Calculated properties

formula & space group & system & functional & remark & IP [eV] \\
\hline
monoclinic ScBiO$_{3}$(001) & No. 14 & 11.3 Å film & TM & - & 5.43 \\
trigonal Pb$_{2}$GeBr$_{6}$ & No. 162 & 2D form, 1 layer & HSE & - & 7.28 \\
hexagonal CaAuSb(11$\bar{2}$0) & No. 186 & 7.0 Å film & AM05 & - & 3.80 \\
SrO$_{4}$Cl$_{2}$ & - & point defect $\mathrm{V_{O}}^{0}$ in a sheet, 28-atom cell & MS0 & doubtful & 5.43 \\
monoclinic Ba$_{2}$PdPH(010) & No. 11 & 6.6 Å film & HSE & - & 2.94 \\
monoclinic SrCa$_{5}$Se$_{6}$(010) & No. 12 & 12.6 Å film & r²SCAN & - & 4.63 \\
rhombohedral MgBiO$_{3}$(11$\bar{2}$0) & No. 148 & 5.6 Å film & HSE & - & 7.52 \\
orthorhombic Ca$_{2}$MgO$_{3}$(100) & No. 71 & 9.7 Å film & r²SCAN+D3(BJ) & - & 3.88 \\
orthorhombic Sc$_{2}$Se$_{3}$(001) & No. 70 & 5.7 Å film & HSE & - & 5.68 \\
rhombohedral CoI$_{3}$ & No. 148 & 2D form, 3 layers & HSE & - & 6.02 \\
CdZnS2 & Pna21 & (110) surface, 10.3 Å film & vdW-DF2 & - & 6.22 \\
tetragonal BeGeAs$_{2}$(110) & No. 122 & 11.4 Å film & LDA & - & 5.08 \\
orthorhombic MgSeO$_{3}$(100) & No. 62 & 5.9 Å film & GGA-PBEsol & - & 6.73 \\
monoclinic MgHgO$_{2}$(001) & No. 15 & 8.0 Å film & HISS & - & 7.06 \\
tetragonal Ta$_{2}$AlO$_{6}$(100) & No. 136 & 9.3 Å film & HSE & - & 5.40 \\
Li2MgTiO4 & I-4m2 & (100) surface, 10.1 Å film & r²SCAN+D3(BJ)-ATM & - & 5.90 \\
zircon-type LuVO4 & I41/amd & (100) surface, 7.0 Å film & HSE & - & 8.48 \\
monoclinic Be$_{2}$HgZn$_{3}$S$_{6}$(100) & No. 5 & 11.1 Å film & LDA & - & 6.19 \\
beta-TaNO(100) & - & 14.7 Å film & WC & - & 6.61 \\
ULi$_{2}$Te$_{3}$ & C2/m & (0 1 0) face, slab thickness = 6.4 Å & GGA-PBEsol & - & 4.17 \\
orthorhombic MgZn$_{4}$Se$_{4}$Te(100) & No. 44 & 8.2 Å film & GGA-PBEsol & - & 5.44 \\
Ba$_{2}$Cu$_{2}$O$_{3}$ & - & (100) surface slab, about 13 Å thick (on the ordered crystal's own axes) & SG4 & - & 3.33 \\
monoclinic MnGa$_{2}$O$_{4}$(110) & No. 12 & 14.3 Å film & HSE & not the ground state & 5.82 \\
hexagonal NaLiO$_{2}$(11$\bar{2}$0) & No. 194 & 4.9 Å film & HSE & - & 4.52 \\